* uncovered (111) face of iridium, surface Ir atom (bonded to 9 Ir, and to C and Al of the adsorbate; 0.2 Å above the adsorbate-free surface's top heavy atom) beside intact adsorbed AlMe2(OiPr), coverage 0.98 per nm²: RPBE ΔSCF on r2SCAN+rVV10 geometries (remark: its lab check passed, but had no case like this; partly dissociated, with a bond stretched by over 18%) EB(Ir 4f7/2) (EF = 0, calibrated to one experimental line) 60.54 eV, binding energy offset of the iridium 4f7/2 photoemission peak from the substrate's own peak -0.27 eV